First-principles data

According to BEEF-vdW on rev-vdW-DF2 geometries, an ordered monolayer of the alcohol C8H18O (R-OH → RO* + ½ H2, R = octyl) on bare Ta(110) surface (3.72 molecules per nm², 2 per cell) (remark: this kind of calculation missed its lab check; such changes were mostly too negative) has a change in work function after coating (Δφ) of -1.99 eV.
According to ωB97M-V/SMD//B3LYP-D4, the aqueous cleavage of the Si-H bond of SiF3-H by F⁻ with NH4⁺ (3 further explicit waters, etchant at 1 mol/L, its parts already together, associative path) (remark: this method missed its lab check) has a ΔG‡ component at 25 °C from the electronic energy in vacuum of 193.3 kJ/mol, a continuum solvation correction ΔΔG_solv to the free-energy barrier at 25 °C of -122.2 kJ/mol, a zero-point vibrational energy (ZPVE) contribution to the Gibbs energy of activation at 25 °C of -7.8 kJ/mol, a finite-temperature enthalpy correction to the Gibbs free energy barrier (without ZPVE) at 25 °C of -5.9 kJ/mol and an activation entropy term −TΔS‡ at 25 °C of 10.2 kJ/mol.
According to harmonic transition-state theory on RPBE//rev-vdW-DF2, the reaction Ir(cod)(Cp)* → Ir(cyclo[CCH2CH2CHCHCH2CH2CH])(Cp)* + H* on Ir(111) precovered with 5.6 CO per nm² (1.61 nm² cell, cod: 1,5-cyclooctadiene) (remark: may be too fast, as any rise to the separated fragments isn't counted; the reactant is unbound in this method, so this means little) has a log10(k_f/s⁻¹) at 200 °C of -1.6, a log10(k_f/s⁻¹) at 300 °C of 1.0 and a log10(k_f/s⁻¹) at 400 °C of 2.8.
According to transition-state theory with Eckart tunneling on ωB97M-V//ωB97X-D3(BJ), the gas-phase addition Ta((CH3)3CN)(N(CH3)2)3 + SiH4 → Ta((CH3)3CNH)(N(CH3)2)3(SiH3) (remark: not checked against measurements; may be far slower at low pressure) has a log10 of the bimolecular rate constant in cm³/(molecule·s) at 100 °C (high-pressure limit) of -30.1, a log10 of the bimolecular rate constant in cm³/(molecule·s) at 200 °C (high-pressure limit) of -26.6, a log10 of the bimolecular rate constant in cm³/(molecule·s) at 300 °C (high-pressure limit) of -24.3 and a log10 of the bimolecular rate constant in cm³/(molecule·s) at 400 °C (high-pressure limit) of -22.6.
According to r²SCAN, an O atom (bonded to 1 Ga and 3 Zn; 3.02 Å from the defect) at an O vacancy (charge 0; the missing O was bonded to 2 Ga and 1 Zn; nearest metals Zn at 1.5 Å, Ga at 1.8 Å, Ga at 2.1 Å, Zn at 3.1 Å and Zn at 3.3 Å) in amorphous In-Ga-Zn oxide (In:Ga:Zn = 1:1:2) (remark: not checked against measurements; a learned potential made the glass; includes a lasting rearrangement of the glass; with the core hole its sign may differ) has an initial-state O 1s core-level shift (CLS) from the mean O binding energy in the defect-free film of 0.23 eV and an initial-state O 1s core-level binding energy shift relative to the same atom in the defect-free structure of 0.08 eV.
At the RPBE//rev-vdW-DF2 level, the reaction CH2* + O* → CH* + OH* on the Rh(100) surface shows an activation barrier with respect to the separately adsorbed reactants of 0.73 eV.
At the HSE06 level, a La_{Al} center in α-aluminum oxide (R-3c, #167) (in its lowest form at each charge) (remark: the supercell may bias an open shell's anisotropy; not checked against measurements) shows a rate of change of the formation energy with equibiaxial tensile strain in (001), charge +1, Fermi level at the top of the valence band of -486 meV/%, a rate of change of the formation energy with uniaxial-stress tensile strain along [100], q = +1, Fermi energy at the valence band edge, lowest value over orientations of -201 meV/% and a strain coefficient of the formation energy (tension positive) for uniaxial loading along [100] with free lateral relaxation, most positive over orientations, charge +1, Fermi level at E_V of -147 meV/%.
At the PBEsol level, the band of the bend of OH bonded to two Hf (mixed with the symmetric Hf-O stretch of OH bonded to two Hf; the 6th highest in wavenumber of 6 such; one mode per cell) at the reacting site after the step O-H* + TaCl5 → O-TaCl4* + HCl on hydroxylated m-HfO2(-111) with 2.3 terminal and 2.3 bridging OH groups per nm² (1.3 nm² cell) (remark: not checked against measurements; the product may have lower forms; less sure, as it couples to atoms that were held; rough, from few k-points) shows an IR intensity per cell summed over both in-plane directions of 78 km/mol.
At the HSE06 ΔSCF on r2SCAN geometries level, an O atom (neighbours Ga at 1.91 Å (which has 4 O), Zn at 2.03 Å (4 O), Ga at 2.13 Å (5 O), Ga at 2.21 Å (5 O); 3.1 Å from the defect) at an O vacancy (charge +2; the missing O was bonded to 2 Ga and 1 Zn; nearest metals Zn at 2.2 Å, Ga at 2.4 Å, Ga at 2.9 Å, Zn at 3.3 Å and Ga at 3.3 Å) in a-Ga-Zn-O (cation ratio Ga:Zn = 5:1) (remark: not checked against measurements; a learned potential made the glass; includes a lasting rearrangement of the glass; without the cell's charged background, about 0.2 eV higher per unit of positive charge) shows a ΔBE(O 1s) relative to the O mean in the defect-free film of -0.11 eV.
At the r2SCAN ΔSCF on r2SCAN+rVV10 geometries level, an O atom (in C4H13N2OTi; bonded to H and Ti; accepting an H bond from O) of the adsorbed product of the step O-Ti(NMe2)3* + H2O → O-Ti(NMe2)2(OH)* + HNMe2 (earlier: Ti(NMe2)4 binds at O-H and loses NMe2 as HNMe2) on hydroxylated hexagonal La2O3(0001), with 10.0 OH per nm² (coverage 0.83 per nm²) (remark: its lab check passed, but had no case like this; one of several forms of this termination; the surface is metastable, as it has a lower form; the product may have lower forms; a little less sure, as it converged slowly) shows a binding energy E_b of the oxygen 1s level with respect to the vacuum level of the surface without adsorbates (calibrated to one measured line) of 534.91 eV.
At the ωB97X-D3(BJ) level, gaseous NbF4(NHtBu)⁻ (doublet, anion of: (tert-butylamido)tetrafluoroniobium) shows a largest fluorine–niobium–nitrogen bond angle of 113 deg.
At the r2SCAN+rVV10 level, a Pb_{Hf} center in CdI2-type hafnium disulfide (remark: a lower state may be missing) shows a number of singly occupied orbitals in the 0 charge state of 0.0.
According to ωB97M-V/SMD//B3LYP-D4, the second transition state in the aqueous cleavage of the Si-H bond of Si(GeH3)3-H (a cluster model of SiGe) by OH⁻ with N(CH3)4⁺ (3 further explicit waters, etchant at 1 mol/L, its parts already together, associative path; at this point: Si-H breaks and H transfer) has a Si(central)–H(leaving) Wiberg index of 0.14, a charge of the central Si in Knizia's intrinsic atomic orbital scheme of 0.56 e and an IAO charge q(H) of the leaving atom of -0.28 e.
According to HSE06//r2SCAN+rVV10, an amorphous Si3N4 model with F and NH, rearranged, after 5.2 N per square nanometre were each replaced by 3 F (1.16 nm² cell) (remark: a rebuilt layer, which a real surface needn't reach; one patch of a glass that a learned potential made) has a lowest empty level of the top half of the slab, measured from vacuum of -1.73 eV.
At the r2SCAN+rVV10 level, a Zn atom (in C2H5Zn; bonded to C, and to 2 Ti of the surface) of the adsorbed product of the step ZnEt2 → ZnEt* + Et* on bare TiN(100) (coverage 0.86 per nm²) (remark: the product may have lower forms) shows an internuclear distance of the zinc-carbon bond of 2.02 angstrom, a smallest r(Zn–Ti) to a substrate atom of 2.56 angstrom, a maximum Zn–Ti bond distance to the substrate of 2.89 angstrom and a z coordinate relative to the highest non-hydrogen atom of the slab without adsorbate of 2.2 angstrom.
According to r2SCAN ΔSCF on r2SCAN+rVV10 geometries, a Cl atom (bonded to Si; one of 2 alike) of intact adsorbed Si2Cl6 on clean W(110) surface (coverage 0.88 per nm²) (remark: not checked against measurements; at best metastable, as a reacted form is lower; a charge-transfer final state, so the main line may lie higher) has a Cl 2p3/2 binding energy shift relative to Cl bonded to Si in gas-phase Si2Cl6 (work function of the adsorbate-free surface added) of -0.88 eV and an electronic relaxation part of the work-function-corrected chlorine 2p3/2 XPS shift vs. Cl attached to Si in Si2Cl6 vapour (Φ of the adsorbate-free surface added) of -2.10 eV.
At the r2SCAN + Boltzmann transport level, rhombohedral AuNi2Sn4 (R-3m, #166) (remark: this method missed its lab check) shows a phonon-limited electron mean free path at 295 K along the a axis, calculated as ρλ divided by the phonon-limited resistivity of 13.4 nm, a c-axis electron mean free path at 295 K, ρλ/ρ_ph of 12.5 nm, an a-axis electron mean free path at 295 K (current-weighted average) of 14.5 nm and a λ_e along c (current-weighted, T = 295 K) of 14.3 nm.
According to r2SCAN+rVV10, a gain peak (mostly the O-H stretch of weakly hydrogen-bonded OH bonded to Si; the higher in wavenumber of 2 such) in the infrared difference spectrum (after less before, reacting groups only, field normal to the surface, 20 cm-1 line width) of the step O-MoOCl3* + NH3 → O-MoOCl2(NH2)* + HCl (earlier: MoOCl4 binds at O-H and loses Cl as HCl) on α-cristobalite SiO2(101) slab bearing 4.9 single silanols (≡Si-OH) per square nanometer of surface (1.6 nm² cell) (remark: not checked against measurements; the product may have lower forms) has an IR intensity gain per cell, expressed as a single line of equal peak height of 18 km/mol.
At the r2SCAN with semicore states level, a Ga atom (bonded to 4 O at 1.83 to 1.89 Å) in a-In-Ga-O (cation ratio In:Ga = 1:2) (defect-free, quenched sample 5) (remark: such values missed their lab check; a learned potential made the glass; the sign means little, as η is near 1) shows a gallium-71 quadrupolar coupling C_Q of -19.8 MHz.
According to PBEsol ΔSCF on r2SCAN+rVV10 geometries, an N atom (bonded to 2 H and C, and to Ga of the surface; donating an H bond to O) of intact adsorbed aniline on clean β-Ga2O3(010) surface (coverage 0.73 per nm²) (remark: not checked against measurements; the surface is metastable, as it has a lower form) has a ΔE_B(N 1s) relative to N bound to 2 H and C in aniline vapor of 0.83 eV.
According to r2SCAN+rVV10 on rescaled r2SCAN geometries, P bound to the N vacancy in tetragonal AlN2Ti (I41/amd, #141) (P next to 3 Al and 3 Ti, including the vacancy's formation, P taken from P2 gas, removed N referred to the pure element) (remark: not checked against measurements) has an E_sol (no ZPE) of 4.47 eV and a ΔE_sol (with r2SCAN ZPE correction) of 4.54 eV.
According to LAK with a full core hole on r2SCAN geometries, an O atom (neighbours In at 2.10 Å (which has 5 O), In at 2.14 Å (5 O), In at 2.18 Å (5 O); 2.86 Å from the defect) at an O vacancy (charge +2; the missing O was bonded to 4 In; nearest metals In at 2.2 Å, In at 2.4 Å, In at 2.7 Å, In at 2.7 Å and In at 3.3 Å) in a-In-Ga-O (cation ratio In:Ga = 3:1) (1 eV broadening, energy scale calibrated to ZnO's measured peak) (remark: such values missed their lab check; a learned potential made the glass; includes a lasting rearrangement of the glass) has an O K-edge absorption onset at a cross section of 0.25 Mb of 530.68 eV, an intensity-weighted mean energy of the O K-edge absorption (528–548 eV) of 537.91 eV, an O K-edge XAS peak position (1st of 3 peaks) of 532.2 eV, an O K-edge XAS peak position (peak 2 of 3) of 537.3 eV and an O K-edge XANES peak position (peak 3 of 3) of 539.7 eV.
According to r2SCAN on HSE06 geometries, a Tc_{Zr} center in m-zirconium dioxide (charge -3, spin 1, about C1 symmetry, nucleus: O with 2 Zr at 2.02 to 2.04 Å and 1 Tc at 2.03 Å, 2.03 Å from the atom with the most spin) (remark: this charge is never the stable one; the ground state is unsure) has an oxygen-17 quadrupole coupling constant (QCC) of -1.62 MHz and an integrated spin magnetization in the atom's Voronoi volume of 0.051 electrons.
At the transition-state theory on r2SCAN+rVV10 level, a single P adatom on the Zn(0001) surface (remark: this method missed its lab check on barriers; the prefactor is assumed, and may be tenfold off) shows a site-to-site jump frequency per path along the easiest direction at 25 °C of 8.7e+07 s⁻¹, a site-to-site jump frequency per path along the easiest direction at 100 °C of 1e+09 s⁻¹, a site-to-site jump frequency per path along the easiest direction at 250 °C of 1.9e+10 s⁻¹ and a site-to-site jump frequency per path along the easiest direction at 400 °C of 1e+11 s⁻¹.